DFT results

Within HSE06 on r2SCAN geometries, an H atom (neighbours Zn at 1.65 Å (which has 3 O), Ga at 2.03 Å (4 O), Zn at 2.05 Å (4 O); nearest O at 2.44 and 2.71 Å) at interstitial H (charge -1; as H on metal; nearest metals Zn at 1.7 Å, Ga at 2.0 Å, Zn at 2.0 Å, Ga at 3.1 Å and Zn at 3.2 Å) in amorphous In-Ga-Zn oxide (In:Ga:Zn = 2:1:2) (remark: such values missed their lab check, which had only other elements; a learned potential made the glass; usually not the lowest form at this charge) is found to have a NQCC C_Q for ²H of 0.055 MHz and a η (EFG) of 0.33.
Within r2SCAN, an H atom (neighbours Zn at 1.71 Å (which has 4 O), Ga at 1.74 Å (4 O); nearest O at 2.37 and 2.50 Å) at interstitial H (charge -1; as H on metal; nearest metals Zn at 1.7 Å, Ga at 1.7 Å, Zn at 2.5 Å, Ga at 2.9 Å and Ga at 3.1 Å) in gallium zinc oxide (amorphous, 5 Ga per 1 Zn) (remark: such values missed their lab check, which had only other elements; a learned potential made the glass; usually not the lowest form at this charge; the sign means little, as η is near 1) is found to have a NQCC C_Q for ²H of 0.044 MHz and a η (EFG) of 0.90.
Within HSE06 on r2SCAN geometries, an H atom (neighbours Zn at 1.61 Å (which has 3 O), Ga at 1.72 Å (4 O); nearest O at 2.46 and 2.59 Å) at interstitial H (charge -1; as H on metal; nearest metals Zn at 1.6 Å, Ga at 1.7 Å, Ga at 3.1 Å, Zn at 3.2 Å and Zn at 3.4 Å) in gallium zinc oxide (amorphous, 1 Ga per 5 Zn) (remark: such values missed their lab check, which had only other elements; a learned potential made the glass; usually not the lowest form at this charge) is found to have a NQCC C_Q for ²H of 0.082 MHz and a η (EFG) of 0.27.
An H atom (neighbours Zn at 1.63 Å (which has 3 O), Ga at 1.79 Å (4 O); nearest O at 2.39 and 2.60 Å) at an O vacancy holding one H (charge +1; as H on metal; the missing O was bonded to 2 Ga and 2 Zn; nearest metals Zn at 1.9 Å, Ga at 1.9 Å, Zn at 2.4 Å, Ga at 2.4 Å and Zn at 3.4 Å) in gallium zinc oxide (amorphous, 2 Ga per 1 Zn) was studied in HSE06 on r2SCAN geometries (remark: such values missed their lab check, which had only other elements; a learned potential made the glass), where its NQCC C_Q for ²H equals 0.074 MHz and its η (EFG) equals 0.31.
Within r2SCAN, an H atom (neighbours Zn at 1.62 Å (which has 3 O), Zn at 1.67 Å (3 O); nearest O at 2.63 and 2.64 Å) at an O vacancy holding one H (charge -1; as H on metal; the missing O was bonded to 1 Ga and 3 Zn; nearest metals Zn at 1.7 Å, Ga at 1.8 Å, Zn at 2.1 Å, Zn at 2.1 Å and Ga at 3.4 Å) in amorphous In-Ga-Zn oxide (In:Ga:Zn = 1:3:6) (remark: such values missed their lab check, which had only other elements; a learned potential made the glass; it may ionize in a larger cell; metals trap two of the electrons, and in HSE06 such forms are almost never as stable as charge +1) is found to have a NQCC C_Q for ²H of 0.064 MHz and a η (EFG) of 0.59.
Within LAK on r2SCAN geometries, an H atom (of a hydroxyl; nearest O at 1.005 and 1.58 Å; its O has Zn at 1.90 Å (which has 4 O), Zn at 1.95 Å (4 O), Ga at 2.26 Å (5 O)) at interstitial H (charge +1; as a hydroxyl; nearest metals Ga at 2.3 Å, Zn at 2.4 Å, Zn at 2.4 Å, Ga at 2.7 Å and Ga at 3.0 Å) in a-InGaZnO (In:Ga:Zn = 1:4:1) (remark: such values missed their lab check, which had only other elements; a learned potential made the glass) is found to have a NQCC C_Q for ²H of 0.175 MHz and a η (EFG) of 0.06.
An H atom (of a hydroxyl; nearest O at 0.980 and 1.81 Å; its O has Zn at 2.00 Å (which has 4 O), Zn at 2.05 Å (3 O), Zn at 2.05 Å (6 O)) at interstitial H (charge -1; as a hydroxyl; nearest metals Zn at 2.5 Å, Zn at 2.5 Å, Zn at 2.7 Å, Ga at 2.8 Å and In at 3.1 Å) in a-InGaZnO (In:Ga:Zn = 1:1:2) was studied in HSE06 on r2SCAN geometries (remark: such values missed their lab check, which had only other elements; a learned potential made the glass; it may ionize in a larger cell; metals trap two of the electrons, and in HSE06 such forms are almost never as stable as charge +1; includes a lasting rearrangement of the glass), where its NQCC C_Q for ²H equals 0.250 MHz and its η (EFG) equals 0.05.
Within HSE06 on r2SCAN geometries, an H atom (of a hydroxyl; nearest O at 0.969 and 2.70 Å; its O has Zn at 1.97 Å (which has 4 O), Zn at 2.07 Å (4 O), In at 2.27 Å (5 O)) at interstitial H (charge +1; as a hydroxyl; nearest metals Zn at 2.4 Å, Zn at 2.5 Å, Zn at 2.7 Å, In at 2.8 Å and Zn at 3.0 Å) in indium zinc oxide (amorphous, 1 In per 3 Zn) (remark: such values missed their lab check, which had only other elements; a learned potential made the glass) is found to have a NQCC C_Q for ²H of 0.298 MHz and a η (EFG) of 0.03.
An H atom (of a hydroxyl; nearest O at 1.046 and 1.48 Å; its O has Ga at 1.86 Å (which has 4 O), Zn at 2.16 Å (4 O), Zn at 2.20 Å (4 O)) at interstitial H (charge -1; as a hydroxyl; nearest metals Ga at 2.3 Å, Zn at 2.4 Å, Zn at 2.6 Å, Zn at 2.7 Å and Zn at 2.9 Å) in gallium zinc oxide (amorphous, 1 Ga per 1 Zn) was studied in r2SCAN (remark: such values missed their lab check, which had only other elements; a learned potential made the glass; metals trap two of the electrons), where its NQCC C_Q for ²H equals 0.109 MHz and its η (EFG) equals 0.13.
Within LAK on r2SCAN geometries, an H atom (of a hydroxyl; nearest O at 0.971 and 2.57 Å; its O has In at 2.18 Å (which has 6 O), In at 2.20 Å (5 O), In at 2.33 Å (6 O)) at interstitial H (charge +1; as a hydroxyl; nearest metals In at 2.7 Å, In at 2.7 Å, In at 2.8 Å, Ga at 3.1 Å and In at 3.5 Å) in amorphous In-Ga oxide (In:Ga = 3:1) (remark: such values missed their lab check, which had only other elements; a learned potential made the glass) is found to have a NQCC C_Q for ²H of 0.286 MHz and a η (EFG) of 0.02.